Computed values

monoclinic Au2 Hg1 O2 (C2/c, no. 15) | r2SCAN+rVV10 | formation energy: -0.13 eV per atom
Li2SiTeO6 (R3) | r2SCAN+rVV10 | formation energy: -2.04 eV per atom
orthorhombic Ag1 Na3 S2 (Ibam, no. 72) | DFT-r2SCAN | formation energy: -1.03 eV per atom
triclinic Li4 O5 W1 (P-1, no. 2) | r2SCANh | formation energy: -2.39 eV per atom
rhombohedral Cu3 Na3 P2 (R-3m, no. 166) | HSEsol | formation energy: -0.38 eV per atom
Li5Ni3O8 (C2/m) | DFT-r2SCAN | formation energy: -1.61 eV per atom
RbVBr3 (P63/mmc) | DFT-r2SCAN | formation energy: -1.61 eV per atom
trigonal Fe1 Mn2 O6 (P3, no. 143) | r2SCAN+U | formation energy: -1.60 eV per atom
tetragonal Ir1 La2 Na1 (P4/mmm, no. 123), spin-unpolarized | DFT-r2SCAN | formation energy: -0.35 eV per atom
Na4WFe2As4 (I-42m) | r2SCAN+rVV10 | formation energy: -0.39 eV per atom
rammelsbergite (nickel diarsenide) | DFT-r2SCAN | formation energy: -0.28 eV per atom
Na2CaC4 (P-4m2) | DFT-r2SCAN | formation energy: 0.20 eV per atom
hexagonal titanium nitride (P6<sub>3</sub>/mmc, no. 194) | DFT-PBE | formation energy: -1.48 eV per atom; vs expt.: TiN (Fm-3m): formation enthalpy -334 kJ/mol
rhombohedral Ag1 Cl6 Ta1 (R-3, no. 148) | DFT-r2SCAN | formation energy: -1.36 eV per atom
cubic F6 Lu1 Na1 Tl2 (Fm-3m, no. 225) | DFT-HSE06 | formation energy: -2.98 eV per atom
orthorhombic Bi1 I1 Lu4 O4 (Cmmm, no. 65) | DFT-r2SCAN | formation energy: -2.95 eV per atom